Formula & Space group & Method & Remark & Result & lab value \\
\hline
Mn2CrCGe & I4/mcm & PBEsol & doubtful & stiffness matrix element C13 106.7 GPa; stiffness matrix element C33 481.8 GPa; stiffness matrix element C44 81.87 GPa; ν_VRH 0.285; longitudinal acoustic velocity (polycrystalline average) 7.047 km s⁻¹; transverse wave speed cT in a polycrystalline solid 3.864 km s⁻¹ & - \\
SrGeN2 & I-42d, #122 & PBEsol & - & stiffness matrix element C13 83.48 GPa; stiffness matrix element C33 113.6 GPa; stiffness matrix element C44 72.18 GPa; ν_VRH 0.290; longitudinal acoustic velocity (polycrystalline average) 5.941 km s⁻¹; transverse wave speed cT in a polycrystalline solid 3.230 km s⁻¹ & - \\
CaCu2Al & R-3m, #166 & PBEsol & - & stiffness matrix element C13 20.04 GPa; stiffness matrix element C33 80.22 GPa; stiffness matrix element C44 18.37 GPa; ν_VRH 0.262; longitudinal acoustic velocity (polycrystalline average) 5.002 km s⁻¹; transverse wave speed cT in a polycrystalline solid 2.843 km s⁻¹ & - \\
InAl2As2Sb & I-4m2, #119 & PBEsol & - & stiffness matrix element C13 45.55 GPa; stiffness matrix element C33 87.40 GPa; stiffness matrix element C44 40.35 GPa; ν_VRH 0.277; empirically estimated Vickers hardness 4.720 GPa; longitudinal acoustic velocity (polycrystalline average) 4.703 km s⁻¹ & - \\
MnCo2Ge & I4/mmm, #139 & r2SCAN & - & stiffness matrix element C13 164.8 GPa; stiffness matrix element C33 305.3 GPa; stiffness matrix element C44 144.2 GPa; maximum spin magnetic moment on a single atom 3.243 μB; ν_VRH 0.282; longitudinal acoustic velocity (polycrystalline average) 6.325 km s⁻¹ & MnCo2Ge (L21, Fm-3m): ordered moment = 3.6 μB (for Mn) \\
Mn2GaGe & I4mm & PBEsol & - & stiffness matrix element C13 110.3 GPa; stiffness matrix element C33 312.2 GPa; stiffness matrix element C44 103.9 GPa; maximum spin magnetic moment on a single atom 0.000 μB; ν_VRH 0.240; longitudinal acoustic velocity (polycrystalline average) 6.208 km s⁻¹ & - \\
FeNi2 & I41/amd & PBEsol & - & stiffness matrix element C13 175.2 GPa; stiffness matrix element C33 299.4 GPa; stiffness matrix element C44 143.0 GPa; maximum spin magnetic moment on a single atom 2.672 μB; ν_VRH 0.294; longitudinal acoustic velocity (polycrystalline average) 6.332 km s⁻¹ & - \\
YCoSb2 & P4/nmm & PBEsol & - & stiffness matrix element C13 50.61 GPa; stiffness matrix element C33 125.9 GPa; stiffness matrix element C44 43.05 GPa; maximum spin magnetic moment on a single atom 0.801 μB; ν_VRH 0.274; longitudinal acoustic velocity (polycrystalline average) 4.331 km s⁻¹ & - \\
RbMnVCl6 & P312, #149 & PBEsol & - & stiffness matrix element C13 12.34 GPa; stiffness matrix element C33 21.29 GPa; stiffness matrix element C44 7.07 GPa; maximum spin magnetic moment on a single atom 4.349 μB; ν_VRH 0.311; longitudinal acoustic velocity (polycrystalline average) 3.379 km s⁻¹ & - \\
Nb2Sn & I4/mmm, #139 & PBEsol & - & stiffness matrix element C13 112.0 GPa; stiffness matrix element C33 288.2 GPa; stiffness matrix element C44 91.62 GPa; ν_VRH 0.280; longitudinal acoustic velocity (polycrystalline average) 5.569 km s⁻¹; transverse wave speed cT in a polycrystalline solid 3.077 km s⁻¹ & - \\
Mn2AgAl3 & P4/mmm & PBEsol & - & stiffness matrix element C13 109.0 GPa; stiffness matrix element C33 130.5 GPa; stiffness matrix element C44 72.38 GPa; maximum spin magnetic moment on a single atom 2.115 μB; ν_VRH 0.300; longitudinal acoustic velocity (polycrystalline average) 5.895 km s⁻¹ & - \\
Mn4CoPd2Ni & I4/mmm, #139 & PBEsol & - & stiffness matrix element C13 151.3 GPa; stiffness matrix element C33 203.8 GPa; stiffness matrix element C44 113.0 GPa; maximum spin magnetic moment on a single atom 3.639 μB; ν_VRH 0.329; longitudinal acoustic velocity (polycrystalline average) 5.434 km s⁻¹ & - \\